{"compound": "a free-standing (101) film of 6 cation layers cut from tetragonal (P42/nmc) HfO2", "system": "indexed on a 3.6 × 3.6 × 5.2 Å cell, bare, doped with 1 La for Hf and 1 interstitial H per 45 Å² cell, dopants in the outermost cation layer", "method": "r2SCAN+rVV10", "remark": "not checked against measurements; the doped film is only metastable", "mean effective coordination number (ECoN) of La": 6.9, "average nearest-neighbor bond length of La [angstrom]": 2.457, "mean QTAIM charge of La [e]": 2.19, "shortest lanthanum–hydrogen distance [angstrom]": 3.73, "average bond vector change in regions remote from the dopants [angstrom]": 0.01}